First-principles data

| Formula | System | Theory | Remark | Isotropic component of the aluminum-27 hyperfine interaction [MHz] | ²⁷Al anisotropic hyperfine constant b (A∥ = a + 2b) [MHz] |
|---|---|---|---|---|---|
| w-aluminum nitride | Zn dopant on an Al site adjacent to a Be dopant on an Al site, charge +1, spin 3/2, about Cs symmetry, nucleus: Al with 4 N at 1.87 to 1.89 Å, 1.89 Å from the atom with the most spin | DD-PBE0 on HSE06 geometries | a lower, rearranged state exists; a state with opposed spins is lower; the ground state is unsure; the isotropic part lacks core polarization | -7.83 | 0.30 |